DFT results

crystal; space group; system; functional; remark; result
Li2AuBi; F-43m; r2SCAN structure; HSE; the lattice has imaginary phonons at 295 K in one or more functionals; ρλ at constant λ 44.2 ×10⁻¹⁶ Ω m²
interstitial W in amorphous Ti₃₇Al₂₇C₃₆; -; inserted into the largest voids, then relaxed, average over sites; r²SCAN; "not checked against measurements; a learned potential made the glass"; dissolution energy relative to bulk W 0.91 eV